formula, system, method, remark, "core-level Cu 2p3/2 binding energy (from the Fermi level, calibrated to one measured line) [eV]", core-level Cu 2p3/2 binding-energy shift (relative to the substrate's own line) [eV], initial-state part of the Cu 2p3/2 shift (relative to the substrate's own line) [eV], final-state (screening) part of the Cu 2p3/2 shift (relative to the substrate's own line) [eV]
uncovered (111) face of copper, "surface Cu atom (bonded to 9 Cu, and to B of the adsorbate; level with the adsorbate-free surface's top heavy atom; one of 2 alike) beside the adsorbed product of the step BCl3 → BCl2* + Cl*, coverage = 1.14/nm2", r2SCAN ΔSCF on r2SCAN+rVV10 geometries, "its lab check passed, but had no case like this; the product may have lower forms", 932.96, 0.16, 0.19, -0.03